Computed values

* BaZnOS (P63mc): r²SCAN static dielectric constant 11.7
* cubic MgO2, -1.5% (001) biaxial strain, out-of-plane dimension fixed: GGA-PBEsol static dielectric constant 6.2
* NaLi2O3 (R32): GGA-PBEsol static dielectric constant 24.8
* ZnAlBO4 (I-4), -1.6% (001) biaxial strain: GGA-PBEsol static dielectric constant 6.9
* CdZnGeSe4 (I-4), under uniaxial strain of -2.4% in the [100] direction: GGA-PBEsol (remark: doubtful) static dielectric constant 11.8
* Ga4B2N4AsP (Cm): GGA-PBEsol (remark: doubtful) static dielectric constant 12.4
* Lu2C3N6 (C2/m): r²SCAN static dielectric constant 10.8
* ZnSe, under uniaxial strain of -1.5% in the [001] direction: r²SCAN static dielectric constant 9.4 [expt.: unstrained ZnSe (sphalerite, F-43m): static permittivity = 9.12 (single crystal, free (constant stress))]